DFT results

| Compound | Space group | System | Theory | Remark | Result |
|---|---|---|---|---|---|
| gallium phosphide | - | substitutional Au on the Ga site (Au_Ga), charge +1, spin 3/2, about Td symmetry | PBEsol on HSE06 geometries | the ground state is unsure; a mean over unlike nuclei or directions; not a gapped ground state in this method | spin population summed over all Au atoms 0.42 electrons; spin population summed over all Ga atoms 0.39 electrons; spin population summed over all P atoms 2.19 electrons |
| NbN | P-6m2 | interstitial Cl, Cl takes a site of N and pushes that atom out, under 1 bar each of HCl and H2, if no compound forms | RPBE on rescaled r2SCAN geometries | not checked against measurements; the small cell strains the interstitial, raising its energy | log₁₀ solubility of Cl (Cl/host atomic ratio) at 100 °C -126.4; log₁₀ solubility of Cl (Cl/host atomic ratio) at 400 °C -72.3; log₁₀ solubility of Cl (Cl/host atomic ratio) at 800 °C -47.2 |
| InGaZnO4 | P2/m | Si on Ga's site next to a vacancy of In, with its cations ordered, on the In site with 6 O neighbours at a mean 2.19 Å, net spin 1 μB at charge -1 and 0 μB at charge -2 | DD-r2SCAN | - | charge-state transition level (1-/2-) referenced to the VBM 1.93 eV; charge-state transition level (1-/2-) under the CBM 2.16 eV |
| hydrogen-terminated germanium (111) with one hydrogen atom on every surface atom | - | band of the antisymmetric deformation of CH3 bonded to Si (6 modes per cell) at the reacting site after the step Ge-H* + SiMe3(NMe2) → Ge-SiMe3* + HNMe2, 1.2 nm² cell | rev-vdW-DF2 | not checked against measurements; the product may have lower forms | IR band intensity per simulation cell (electric field along the surface normal) 3.5 km/mol |
| N2O* → NO* + N* on Ru(0001) precovered with 1.3 hfac nm⁻² | - | 1.59 nm² cell, hfac: hexafluoroacetylacetonate | rev-vdW-DF2 | this method missed its lab check on clean surfaces' barriers | activation energy from the adsorbed reactant 0.07 eV; E_a of the reverse step, with the products adsorbed apart as the reference 2.39 eV; transition-state energy referenced to the vapour-phase reactant -1.12 eV |
| aluminum nitride | - | substitutional Ta on the Al site (Ta_Al), net spin 1 μB at charge +1 and 2 μB at charge 0 | DFT-r2SCAN | - | configuration-coordinate difference ΔQ between the q = +1 and q = 0 equilibrium geometries 1.97 amu^½ Å; maximum displacement of any atom between the q = +1 and q = 0 geometries 0.13 angstrom |
| bare Al(111) | - | reaction Ni(CO)4 → Ni(CO)3* + CO* (dissociative adsorption), 1.10 nm² cell | r2SCAN+rVV10 | the saddle may be that of another motion | zero-point correction to the reaction barrier measured from an intermediate state -0.02 eV; ZPE(TS) − ZPE(separated reactants) -0.05 eV |
| bare Cu2O(111) | - | recoil ejection of O from the surface, kick along the outward normal to the O atom, which has 3 O-Cu bonds to the surface and lies 0.01 Å below the highest atom, 1.24 nm² cell at 0 K | PBEsol on r2SCAN geometries | not checked against measurements | rigid dissociation energy for loss of neutral O (no atoms relaxed) 7.13 eV |